Task: estimate the PBEsol result for TiTaAl6 in P4/mmm.
Answer: N(EF) 0.264 states/eV per atom

Task: estimate the RPBE+D3 result for monoclinic In2Sb2SeTe5 in Cm, No. 8.
Answer: calculated band gap 0.00 eV

Task: estimate the MACE-MPA-0 (machine-learned potential) result for rhombohedral Cs4MgAs2Cl12 in R-3m, No. 166 (+1% biaxial strain in the (10-10) plane, other dimensions held).
Answer: elastic strain energy 0.619 meV atom⁻¹ and mean biaxial stress (tension positive) 0.300 GPa

Task: estimate the AM05 result for InF3 in R-3c (remark: without LO-TO splitting).
Answer: maximum zone-center phonon frequency (no LO-TO splitting) 561 cm^-1

Q: What does LAK give for monoclinic BiMn2VO7 in Cm, No. 8 (-1% biaxial strain in the (001) plane) (remark: doubtful)?
A: The mh* (harmonic average over directions) is 1.188 m_0.

Q: What does PBEsol give for trigonal TaSi4C5 in P3m1, No. 156?
A: The density is 5.300 g/cc, the avg. NN distance rNN is 1.912 angstrom, the cell parameter a is 3.122 angstrom, the unit-cell parameter c is 13.12 angstrom and the avg. NN distance at the Ta site (4 neighbors) is 2.064 angstrom.

Q: What does MACE-MPA-0 (machine-learned potential) give for rhombohedral In2AlGaS6 in R3, No. 146 (remark: without LO-TO splitting)?
A: The maximum zone-center phonon frequency (no LO-TO splitting) is 331 cm^-1.

Q: What does PBEsol give for spinel CdAl2O4 in Fd-3m, No. 227 (-1.6% uniaxial strain along [001]) (remark: doubtful)?
A: The mh* (harmonic average over directions) is 0.726 m_0.

Task: estimate the MACE-MPA-0 (machine-learned potential) result for hexagonal WSiC2 in P6_3mc, No. 186.
Answer: bulk modulus 191 GPa

Task: estimate the PBE result for TaNb2P3 in I4/mmm (at 12 GPa).
Answer: density of electronic states g(E) within roughly 0.2 eV on either side of the Fermi level 0.682 states/eV per atom

Q: What does HSE06@PBE give for SnO2 in P63/mmc?
A: The calculated band gap is 3.50 eV.
When SnO2 (tetragonal) is measured, the band gap is 3.6 eV (bulk value).

Q: What does PBE+D3(BJ) give for 1T-HfSe2 in P-3m1 (+1.5% biaxial strain in the (0001) plane)?
A: The cell parameter a is 3.769 angstrom, the unit-cell parameter c is 6.044 angstrom, the density is 7.513 g/cc, the avg. NN distance rNN is 2.678 angstrom, the minimum first-shell coordination distance d_min of Hf is 2.678 angstrom and the largest Hf–ligand distance in the first coordination shell is 2.678 angstrom.
When unstrained HfSe2 (P-3m1) is measured, the density is 7.46 g/cm³. When unstrained HfSe2 (hexagonal, P-3m1) is measured, a = 3.745, c = 6.16 Å.

Task: estimate the LDA result for tetragonal PtCu3As2 in P-4m2, No. 115.
Answer: cell parameter a 3.815 angstrom, unit-cell parameter c 5.843 angstrom, density 10.46 g/cc, avg. NN distance rNN 2.434 angstrom, minimum first-shell coordination distance d_min of Cu 2.362 angstrom and largest Cu–ligand distance in the first coordination shell 2.697 angstrom

Q: What does PBEsol give for monoclinic PbHfTa2Se8 in Cm, No. 8?
A: The density is 6.822 g/cc, the avg. NN distance rNN is 2.490 angstrom, the cell length b is 4.971 angstrom, the unit-cell parameter c is 7.313 angstrom, the lattice angle β of the conventional cell is 101.8 ° and the avg. NN distance at the Hf site (5 neighbors) is 2.571 angstrom.

Q: What does bond-order (force field) give for tetragonal Cd5Se2Te3 in I-4m2, No. 119 (at 4 GPa)?
A: The average volume per atom is 28.7 A^3/atom.

Task: estimate the PBE result for monoclinic Ag3Cu9Sn4 in Pm, No. 6 (+1.5% uniaxial strain along [001]).
Answer: uniaxial stress (tension positive) 1.026 GPa